First-principles data

Task: estimate the r²SCAN result for Ti₆Co₅Rh [Immm].
Answer: local magnetic moment on Rh 0.24 Bohr magnetons

Q: What does r²SCAN give for SrCa₅Mg₃ [P6₃/mcm]?
A: The magnitude of C_Q(Mg) is 4.15 MHz and the highest nuclear quadrupole resonance frequency of magnesium is 1.24 MHz.

Task: estimate the r²SCAN result for Ba8Ga10O5(BO3)12 [P-1].
Answer: avg. Bader charge (Ba) 1.67 e, avg. Bader charge (Ga) 1.97 e, avg. Bader charge (B) 2.41 e and avg. Bader charge (O) -1.51 e

Task: estimate the r²SCAN result for Sr₅PtIn₂ [Pbam].
Answer: volume magnetization μ_0M 0.024 T and spin polarisation at the Fermi level -9 %

Q: What does r2SCAN+rVV10 give for Hg(AsF₆)F [P2₁/c]?
A: The distance between the nearest arsenic and fluorine atoms is 1.73 angstrom and the distance between the nearest mercury and fluorine atoms is 2.09 angstrom.

Task: estimate the r²SCAN result for CaIrGa3Al [Pmma].
Answer: magnitude of C_Q(Al) 25.5 MHz and highest nuclear quadrupole resonance frequency of aluminum 7.63 MHz

Q: What does HSE give for MgAu8Al2 [P-1]?
A: The calculated E_gap is 0.00 eV.

Task: estimate the r2SCAN+U result for Sr3FeScO6 [R-3c].
Answer: B/G 1.72, longitudinal wave speed c_L 6.41 km/s, transverse elastic wave velocity v_t 3.67 km/s, average sound velocity 4.08 km/s, Θ_D 507 K and lower limit of lattice thermal conductivity 1.3 W m⁻¹ K⁻¹

Q: What does r²SCAN give for potassium hexafluorotitanate [P3̄m1]?
A: The avg. Bader charge (K) is 0.91 e, the avg. Bader charge (Ti) is 2.53 e and the avg. Bader charge (F) is -0.73 e.

Q: What does r2SCAN+U give for Ni5VO4(BO3)2 [Pmc21]?
A: The O 2p electron count per atom (filled states) is 5.1 and the oxygen 2p band centre (filled states only, Fermi level at zero) is -4.39 eV.

Task: estimate the HSE result for WPO₅ [P2₁2₁2₁].
Answer: largest magnitude of the magnetisation integrated over one W-centred atomic sphere 0.58 Bohr magnetons

Q: What does r²SCAN give for Nb2Ag [Fmmm]?
A: The single-crystal elastic constant C44 is 42.0 GPa, the single-crystal elastic constant C55 is 77.3 GPa and the single-crystal elastic constant C66 is 53.1 GPa.

Task: estimate the r²SCAN result for CaBO₂(OH) [P2₁/c].
Answer: average electron effective mass 0.53 m_e

Task: estimate the r2SCAN+rVV10 result for ThHTeBr [R3m].
Answer: average electron effective mass 1.60 m_e

Q: What does r²SCAN give for Chevrel-phase TlMo₆Se₈?
A: The σ_abs/V for a small spherical nanoparticle in water at λ = 400–700 nm is 6.5 μm²/μm³ and the σ_abs/V for a small spherical nanoparticle in water at λ = 700–1350 nm is 3.2 μm²/μm³.

Q: What does r2SCAN+rVV10 give for SCl2 [P212121]?
A: The modulus of rigidity is 6.8 GPa, the elastic modulus is 17.0 GPa, the Poisson's coefficient ν is 0.25, the crystal density is 2.26 g/cc, the bulk modulus −V(∂P/∂V) is 11.4 GPa and the universal anisotropy is 0.32.

Task: estimate the r²SCAN result for AuZnIn₂ [Amm2].
Answer: free-carrier plasma energy without interband screening 8.28 eV, minimum unscreened ħω_p over polarizations 7.82 eV, first (lowest) plasmon energy 10.86 eV, −ε_1/ε_2 at 633 nm 1.4, percentage of solar radiation absorbed by an opaque slab 17 % and VLT (10 nm film) 15 %

Q: What does r²SCAN give for Ba₃Au₄Zn₇ [C2/m]?
A: The volume is 22.6 A^3/atom.

Task: estimate the r²SCAN result for Y4RhIr2 [R-3m].
Answer: lightness in the CIE L*a*b* color space 77, a* (CIELAB colour) 2, b* value 9 and CIELAB chroma 9

Q: What does r2SCAN+SOC give for LiGaF4 [Cmmm]?
A: The spin-orbit-induced spin splitting in the valence band is 0.00 meV, the linear spin-splitting coefficient for holes is 0.00 eV Å, the conduction-band spin splitting is 0.00 meV and the linear spin-splitting coefficient of the conduction band is 0.00 eV Å.

Task: estimate the r2SCAN+U result for TlMnCrO₆ [C2].
Answer: ΔE_f -1.50 eV/atom

Task: estimate the r²SCAN result for CaZnOSe [Cmc2₁].
Answer: distance between the nearest zinc and oxygen atoms 1.92 angstrom, distance between the nearest calcium and oxygen atoms 2.29 angstrom and distance between the nearest zinc and selenium atoms 2.49 angstrom

Task: estimate the r²SCAN result for La₄Ni₂Rh [Fdd2].
Answer: calculated E_gap 0.00 eV

Q: What does r²SCAN give for Ca₂Cu₄AlSi₃ [P4̄m2]?
A: The ΔE_f is -0.40 eV/atom.